1. alpha-quartz GeO$_{2}$, aluminum atom occupying a germanium lattice site (Al$_\text{Ge}$), in its lowest form at each charge: HSEsol (remark: the supercell may bias an open shell's anisotropy; not checked against measurements) lowest principal value of the force dipole tensor at defect charge q = 0 (positive when it dilates the crystal) -2.3 eV, median of the three elastic dipole tensor eigenvalues for the defect with charge 0 (positive when the crystal tends to expand) 0.2 eV, maximum eigenvalue of the elastic dipole tensor P$_{ij}$ for q = 0 (positive = expansive) 3.2 eV
2. monoclinic O$_{2}$Zr, antimony atom occupying a zirconium lattice site (Sb$_\text{Zr}$), in its lowest form at each charge: DFT-r2SCAN (remark: not checked against measurements) lowest eigenvalue of the elastic dipole tensor in charge state -1, with the Fermi level at the VBM (positive for lattice expansion) 10.0 eV, middle of the three eigenvalues of the elastic dipole P, charge state q = -1, Fermi level pinned at the VBM, P > 0 for expansion 10.9 eV, largest elastic dipole eigenvalue at charge -1, Fermi energy at the valence-band maximum (positive if the lattice expands) 15.4 eV
3. sinoite (N$_{2}$OSi$_{2}$), aluminum interstitial (Al$_\text{i}$), in the lowest form on its migration path: DFT-PBEsol (remark: not checked against measurements) lowest eigenvalue of the elastic dipole tensor in charge state +1, with the Fermi level at the VBM (positive for lattice expansion) 2.6 eV, middle of the three eigenvalues of the elastic dipole P, charge state q = +1, Fermi level pinned at the VBM, P > 0 for expansion 8.1 eV, largest elastic dipole eigenvalue at charge +1, Fermi energy at the valence-band maximum (positive if the lattice expands) 8.6 eV
4. alpha-quartz O$_{2}$Si (space group P3$_{2}$21, No. 154), phosphorus-nitrogen pair (P$_\text{Si}$–N$_\text{O}$), in its lowest form at each charge: DD-r2SCAN (remark: the supercell may bias an open shell's anisotropy; not checked against measurements) lowest eigenvalue of the elastic dipole tensor in charge state +1, with the Fermi level at the VBM (positive for lattice expansion) -3.7 eV, middle of the three eigenvalues of the elastic dipole P, charge state q = +1, Fermi level pinned at the VBM, P > 0 for expansion -1.7 eV, largest elastic dipole eigenvalue at charge +1, Fermi energy at the valence-band maximum (positive if the lattice expands) -0.5 eV
5. alpha-Al$_{2}$O$_{3}$, ruthenium atom occupying an aluminum lattice site (Ru$_\text{Al}$), in its lowest form at each charge: DFT-r2SCAN (remark: the supercell may bias an open shell's anisotropy; not checked against measurements) lowest eigenvalue of the elastic dipole tensor in charge state +1, with the Fermi level at the VBM (positive for lattice expansion) 6.1 eV, middle of the three eigenvalues of the elastic dipole P, charge state q = +1, Fermi level pinned at the VBM, P > 0 for expansion 8.4 eV, largest elastic dipole eigenvalue at charge +1, Fermi energy at the valence-band maximum (positive if the lattice expands) 15.3 eV
6. beta-N$_{4}$Si$_{3}$, osmium atom occupying a silicon lattice site (Os$_\text{Si}$), in its lowest form at each charge: DD-r2SCAN (remark: the supercell may bias an open shell's anisotropy; not checked against measurements) lowest eigenvalue of the elastic dipole tensor in charge state +1, with the Fermi level at the VBM (positive for lattice expansion) 5.2 eV, middle of the three eigenvalues of the elastic dipole P, charge state q = +1, Fermi level pinned at the VBM, P > 0 for expansion 13.8 eV, largest elastic dipole eigenvalue at charge +1, Fermi energy at the valence-band maximum (positive if the lattice expands) 15.1 eV
7. zinc-blende CdTe (space group F-43m), interstitial H, in the lowest form on its migration path: DFT-r2SCAN (remark: not checked against measurements) lowest eigenvalue of the elastic dipole tensor in charge state +1, with the Fermi level at the VBM (positive for lattice expansion) 5.1 eV, middle of the three eigenvalues of the elastic dipole P, charge state q = +1, Fermi level pinned at the VBM, P > 0 for expansion 5.1 eV, largest elastic dipole eigenvalue at charge +1, Fermi energy at the valence-band maximum (positive if the lattice expands) 6.0 eV
8. 4H-CSi, iridium atom occupying a silicon lattice site (Ir$_\text{Si}$), in its lowest form at each charge: DFT-HSE06 (remark: not checked against measurements) lowest principal value of the force dipole tensor at defect charge q = 0 (positive when it dilates the crystal) 6.1 eV, median of the three elastic dipole tensor eigenvalues for the defect with charge 0 (positive when the crystal tends to expand) 6.1 eV, maximum eigenvalue of the elastic dipole tensor P$_{ij}$ for q = 0 (positive = expansive) 13.3 eV
9. zinc-blende Si$_{0.5}$Ge$_{0.5}$, iron interstitial (Fe$_\text{i}$), an ordered alloy, in its lowest form at each charge: DFT-r2SCAN (remark: not checked against measurements) lowest eigenvalue of the elastic dipole tensor in charge state +1, with the Fermi level at the VBM (positive for lattice expansion) 3.0 eV, middle of the three eigenvalues of the elastic dipole P, charge state q = +1, Fermi level pinned at the VBM, P > 0 for expansion 3.0 eV, largest elastic dipole eigenvalue at charge +1, Fermi energy at the valence-band maximum (positive if the lattice expands) 3.6 eV
10. rutile O$_{2}$Sn (space group P4$_{2}$/mnm, No. 136), aluminum atom occupying a tin lattice site (Al$_\text{Sn}$), in its lowest form at each charge: DFT-HSE06 (remark: the supercell may bias an open shell's anisotropy; not checked against measurements) lowest principal value of the force dipole tensor at defect charge q = 0 (positive when it dilates the crystal) -13.4 eV, median of the three elastic dipole tensor eigenvalues for the defect with charge 0 (positive when the crystal tends to expand) -12.1 eV, maximum eigenvalue of the elastic dipole tensor P$_{ij}$ for q = 0 (positive = expansive) -2.6 eV
11. baddeleyite-type HfO$_{2}$, titanium-fluorine pair (Ti$_\text{Hf}$–F$_\text{O}$), in its lowest form at each charge: DFT-r2SCAN (remark: the supercell may bias an open shell's anisotropy; not checked against measurements) lowest principal value of the force dipole tensor at defect charge q = 0 (positive when it dilates the crystal) -6.0 eV, median of the three elastic dipole tensor eigenvalues for the defect with charge 0 (positive when the crystal tends to expand) -2.7 eV, maximum eigenvalue of the elastic dipole tensor P$_{ij}$ for q = 0 (positive = expansive) 0.1 eV
12. AlN, hydrogen-magnesium pair (H$_\text{i}$–Mg$_\text{Al}$), in its lowest form at each charge: DFT-HSE06 (remark: the pair may not be bound; not checked against measurements) lowest eigenvalue of the elastic dipole tensor in charge state -2, with the Fermi level at the VBM (positive for lattice expansion) 1.8 eV, middle of the three eigenvalues of the elastic dipole P, charge state q = -2, Fermi level pinned at the VBM, P > 0 for expansion 18.5 eV, largest elastic dipole eigenvalue at charge -2, Fermi energy at the valence-band maximum (positive if the lattice expands) 19.2 eV